| crystal | case | theory | remark | absolute HOMO level on the vacuum scale, atom side [eV] | bottom empty electronic level, measured from the vacuum level on the side where the atom sits [eV] |
|---|---|---|---|---|---|
| one V atom on free-standing monolayer 1T-HfS2 with one S vacancy in the upper face | where it lands from above, in a periodic sheet of 47 atoms | r²SCAN+rVV10 | the spin state depends on the k-mesh | -4.76 | -4.61 |
| single Li atom on freestanding pristine monolayer SnS2 in the 1T phase | adsorption site, 48-atom periodic sheet | HSE06+rVV10 on r²SCAN+rVV10 geometries | the spin state depends on the k-mesh | -4.89 | -4.61 |
| one Al atom on free-standing monolayer 1T-PtSe2 with two Se vacancies, one in each face and as close as they can be | where it lands, in a periodic sheet of 46 atoms | r²SCAN+rVV10 | - | -5.31 | -5.07 |
| one Mg atom on free-standing monolayer h-BN with a divacancy | where it lands, in a periodic sheet of 70 atoms | r²SCAN+rVV10 | - | -5.35 | -2.45 |
| In adatom on free-standing 1H-MoTe2 monolayer with a Mo monovacancy | adsorption site, 62-atom periodic sheet | r²SCAN+rVV10 | - | -4.66 | -4.29 |
| one K atom on free-standing monolayer 1H-WSe2 with two neighbouring Se vacancies in the upper face | where it lands from above, in a periodic sheet of 79 atoms | HSE06+rVV10 on r²SCAN+rVV10 geometries | - | -4.31 | -3.46 |
| Ni adatom on free-standing O-doped 1H-MoS2 monolayer (one upper-face S replaced by O) | adatom arriving from the upper side, at its relaxed position, 81-atom periodic layer | HSE06+rVV10 on r²SCAN+rVV10 geometries | - | -5.94 | -4.17 |
| single cadmium adatom on suspended monolayer MoTe2 (1H polytype) without defects | adsorption site, 63-atom periodic sheet | HSE06+rVV10 on r²SCAN+rVV10 geometries | - | -5.32 | -3.78 |